Compound	Case	Functional	Remark	Result
Hf/N-terminated HfN(100) with adsorbed Hf(NH)I3	-	rev-vdW-DF2	the program warned about an electronic state	shortest Hf-N distance (adsorbate Hf, surface N) 2.13 Å; shortest Hf(adsorbate)–Hf(surface) bond length 3.07 Å; shortest I-Hf distance (adsorbate I, surface Hf) 2.99 Å; shortest N-Hf distance (adsorbate N, surface Hf) 2.12 Å; longest Hf-I bond length in the adsorbate 3.00 Å; d_Hf–N of the adsorbed species 1.98 Å
HfI4 adsorbed on TiN(111), with a full layer of NH in the places of the next N	coverage 1.08 per nm², intact	vdW-DF2	an idealized termination	shortest adsorbate–surface Hf–N distance 2.30 Å
Hf(NEtMe)4 adsorbed on bare cubic TaN(100), distorted	coverage 0.65 per nm², intact	vdW-DF2	the thin slab distorts; the surface is metastable, as it has a lower form	shortest adsorbate–surface Hf–N distance 2.12 Å